formula; system; theory; remark; result
dissociation of adsorbed MoBr4 into adsorbed MoBr3 and Br on the H-covered, Si-terminated Mo3Si(110) surface (14.8 H nm⁻²); 1.35 nm² of surface per periodic cell; harmonic transition-state theory on optB88-vdW//rev-vdW-DF2; "the same calculation in rev-vdW-DF2 missed its lab check on clean surfaces' barriers; the layer rearranges into a higher form than its reference, and a lower one may exist; may be too fast, as any rise to the separated fragments isn't counted"; common logarithm of the reaction probability per surface collision from the gas phase at 300 °C, layer blocking not included 0.0
reaction IrCp(CO)2* → IrCp(CO)* + CO* on Ir(100); -; harmonic transition-state theory on optB88-vdW//rev-vdW-DF2; "the same calculation in rev-vdW-DF2 missed its lab check on barriers; it probably has a faster way to split; no saddle, as the path falls straight to the products"; log10 γ at 300 °C, γ = reaction probability per gas-surface collision 0.0
HCOOH(ads) → CHOH(ads) + O(ads) on chd-precovered (1.3 nm⁻²) Ru(0001); 1.59 nm² cell, chd: 1,3-cyclohexadiene; harmonic transition-state theory on optB88-vdW//rev-vdW-DF2; "the same calculation in rev-vdW-DF2 missed its lab check on clean surfaces' barriers; the search may have missed a lower arrangement of the layer; any barrier to entering the layer is left out"; common logarithm of the reaction probability per surface collision from the gas phase at 300 °C, layer blocking not included -3.1
surface reaction SiH2Cl2_ads → SiH2Cl_ads + Cl_ads on single-crystal Rh(100); -; harmonic transition-state theory on optB88-vdW//rev-vdW-DF2; "the same calculation in rev-vdW-DF2 missed its lab check on barriers; it probably has a faster way to split; no saddle was found on the path; a reactant or product has no intact minimum; further bonds break past the saddle"; log10 γ at 300 °C, γ = reaction probability per gas-surface collision 0.0
decomposition of surface-bound MoO2F2 to surface-bound MoO2F and F on Mo(110) with 10.7 coadsorbed NH per nm²; 1.12 nm² of surface per periodic cell; harmonic transition-state theory on RPBE//rev-vdW-DF2; "the barrier may be too high, as the path starts above the reactants' lowest state; the layer rearranges into a higher form than its reference, and a lower one may exist; may be too fast, as any rise to the separated fragments isn't counted"; common logarithm of the reaction probability per surface collision from the gas phase at 300 °C, layer blocking not included -6.1
reaction Cu(acac)2* → Cu(acac)* + acac* on the Al-terminated θ-CuAl2(001) surface predosed with 5.5 C2H5 per nm²; 1.83 nm² cell, acac: acetylacetonate; harmonic transition-state theory on RPBE//rev-vdW-DF2; "the surface itself rearranges; the layer rearranges into a higher form than its reference, and a lower one may exist; any barrier to entering the layer is left out; may be too fast, as any rise to the separated fragments isn't counted"; common logarithm of the reaction probability per surface collision from the gas phase at 300 °C, layer blocking not included -44.1
reaction Co(iPr-amd)2* → Co(CH3CH(CH2)NC(CH3)NCH(CH3)CH3)(iPr-amd)* + H* on Co/Si-terminated CoSi(100) precovered with 5.1 Cl per nm²; 1.56 nm² cell, iPr-amd: N,N'-diisopropylacetamidinate; harmonic transition-state theory on RPBE//rev-vdW-DF2; "the surface itself rearranges; the layer rearranges into a higher form than its reference, and a lower one may exist; may be too fast, as any rise to the separated fragments isn't counted; may be bound too weakly, as this method favours another spin"; common logarithm of the reaction probability per surface collision from the gas phase at 300 °C, layer blocking not included -61.7
bond scission in WO2Cl2* giving WO2Cl* + Cl* on Si-terminated tetragonal WSi2(112) after adsorption of an additional 14.5 Si atoms nm⁻²; 1.24 nm² of surface per periodic cell; harmonic transition-state theory on r²SCAN+rVV10//rev-vdW-DF2; "the same calculation in rev-vdW-DF2 missed its lab check on clean surfaces' barriers; the search may have missed a lower arrangement of the layer; may be too fast, as any rise to the separated fragments isn't counted"; log10 γ at 300 °C, γ = reaction probability per gas-surface collision 0.0